Cu<sub>4</sub>Si<sub>2</sub>Te<sub>5</sub>Se in P1 / DFT (LDA) (remark: doubtful: it includes the strain energy of another functional's geometry) / energy of mixing from Cu2SiSe3 and Cu2SiTe3 in the Cc structure: 18.42 meV/atom